DFT results

| Crystal | Symmetry | System | Method | Remark | Result | observed |
|---|---|---|---|---|---|---|
| Mg4Ag4Zn7Ga | C2/m, monoclinic | close pair | hybrid DFT (HSE06) | doubtful: it includes the strain energy of another functional's geometry | interaction energy of the pair (negative for attraction) 0.030 eV | - |
| Ti6TaIn5 | Cmmm, orthorhombic | (010) facet, 13.1 Å film | vdW-DF2 | - | work function 4.1 eV | - |
| scheelite-type zirconium germanate | - | germanium-site scandium, 1 in 8 | DFT (r2SCAN) | - | lattice constant a 4.910 Å; lattice constant c 10.57 Å; mean distance from the doped site to its 4 nearest neighbours 1.978 Å; change in volume per atom 1.352 % | - |
| SbAlTe3 | P21/m, monoclinic | - | DFT (r2SCAN) | - | formation energy -0.2 eV/atom | - |
| HfCuZn | P31m, trigonal | zinc-site magnesium, 1 in 9 | r2SCAN+D3(BJ)-ATM | - | substitution energy 0.8 eV | - |
| BaZn2Sb2 | P-3m1, trigonal | (11-20) facet, 4.5 Å film | DFT (r2SCAN) | - | electron affinity 2.6 eV | - |
| Th2S2SeH2 | R-3m, rhombohedral | two-dimensional crystal, 1 layer | HSEsol | - | theoretical smallest direct gap 3.818 eV; hole mass (harmonic mean over directions) 0.821 m_e | - |
| Pd4Se2Te3S3 | P1, triclinic | - | MS-PBEl | doubtful: it includes the strain energy of another functional's geometry | energy of mixing from Pd2SeS3 and Pd2SeTe3 in the P21 structure 71.13 meV/atom | - |
| Ti2AlC | R3m, rhombohedral | (11-20) facet, 9.1 Å film | hybrid DFT (HSE06) | - | density of states within about 0.2 eV of the Fermi level 0.495 states/eV per atom | - |
| MnCo | P-3m1, trigonal | (10-10) facet, 4.2 Å film | PBEsol+DMFT | - | largest lasting moment of a d shell in the paramagnet 2.142 μB; largest instantaneous moment of a d shell 2.843 μB | - |
| Ga8TeSe4S3 | P3m1, trigonal | gallium-site tin (site 1 of 8), 1 in 24 | r2SCAN+rVV10 | - | substitution energy 1.7 eV | - |
| calcium metavanadate | C2/m, monoclinic | calcium-site tantalum, 16.7% Ta | hybrid DFT (HSE06) | doubtful | theoretical widest gap near the Fermi level 2.442 eV | - |
| La8Bi3Te4Se | R-3m, rhombohedral | neutral vacant lanthanum site (next to 3 Bi and 3 Te), 32-atom cell, from the pure elements | DFT (r2SCAN) | - | formation energy 2.4 eV | - |
| PdAu2Zn6 | C2/m, monoclinic | (100) facet, 4.2 Å film | DFT (LDA) | - | density of states within about 0.2 eV of the Fermi level 0.369 states/eV per atom | - |
| V2MoAu | P4/mmm, tetragonal | neutral vacant vanadium site, 32-atom cell | r2SCAN+D3(BJ)-ATM | - | density of states within about 0.4 eV of the Fermi level 1.029 states/eV per atom | - |
| Pt2Sn3 | P63/mmc, hexagonal | platinum-site rhodium, 8.33% Rh | hybrid DFT (HSE06) | doubtful | density of states within about 0.4 eV of the Fermi level 0.234 states/eV per atom | - |
| Fe4AlSi3 | P4/mmm, tetragonal | neutral vacant silicon site (site 2 of 3), 32-atom cell, from the pure elements | DFT (PBEsol) | - | formation energy 4.0 eV | - |
| Ti9In3O2 | P-3m1, trigonal | titanium-site zirconium (13-fold site), 1 in 18 | vdW-DF-C09 | - | density of states within about 0.4 eV of the Fermi level 1.016 states/eV per atom | - |
| Ti2Zn3Al3 | Pmmm | neutral Al vacancy (site 2 of 3), 32-atom cell, from the pure elements | MACE-MPA-0 (machine-learned potential) | - | formation energy 1.9 eV | - |
| Fe2Ni3Cu | P4/mmm, tetragonal | (110) facet, 3.5 Å film | DFT (r2SCAN) | - | surface energy 2.3 J/m2 | - |
| beta-tridymite SiO2 | P63/mmc | - | vdW-DF-C09 | - | theoretical band gap 6.4 eV | SiO2 (quartz, P3121): band gap 9.0 eV (approximate) |
| NiC4N2H8O4 | C2/m | - | DFT (r2SCAN) | - | hole mass (harmonic mean over directions) 1.403 m_e; largest spin moment on one atom 1.677 μB | - |
| VNiGa | P-6m2, hexagonal | - | MACE-MPA-0 (machine-learned potential) | - | shear modulus (Hill average) 58.09 GPa; Young's modulus (Hill average) 154.5 GPa; elastic constant C11 271.1 GPa; elastic constant C12 147.4 GPa; elastic constant C13 81.36 GPa; elastic constant C33 222.2 GPa | - |
| Cd3Zn2Se2Te3 | Cm, monoclinic | - | hybrid DFT (HSE06) | - | theoretical widest gap near the Fermi level 1.220 eV; theoretical gap between filled and empty levels 1.220 eV | - |
| KNaTl2O2 | Cm, monoclinic | thallium-site zinc (site 1 of 2), 1 in 12 | WC | doubtful: it includes the strain energy of another functional's geometry | substitution energy 0.3 eV | - |
| SrNiAl2 | Cmcm, orthorhombic | - | DFT (PBEsol) | - | bulk modulus 59 GPa | - |
| FrY2F7 | Cmmm, orthorhombic | neutral francium interstitial, 30-atom cell | DD-RSH-CAM | - | theoretical widest gap near the Fermi level 9.945 eV; theoretical gap between filled and empty levels 0.217 eV; net spin moment of the cell 1 μB; largest spin moment on one atom 0.072 μB | - |
| Cd5HgS6 | P2, monoclinic | sulfur-site bismuth (next to 4 Cd), 1 in 12 | PET-OMat-S (machine-learned potential) | - | substitution energy 2.7 eV | - |
| PdIn2 | Fm-3m | (111) surface, 14.7 Å film | hybrid DFT (HSE06) | doubtful: it includes the strain energy of another functional's geometry | surface energy 0.8 J/m2 | - |
| PrAlO3 | Pm-3m | - | MS-PBEl | - | magnetic moment 0.4 μB/atom | - |
| Hf3Zr5N8 | P-1 | neutral N vacancy (site 2 of 4), 32-atom cell | HSE12 | - | density of states within about 0.4 eV of the Fermi level 0.259 states/eV per atom | - |
| La3YNi14 | R3m, rhombohedral | - | DFT (PBEsol) | - | formation energy -0.3 eV/atom | - |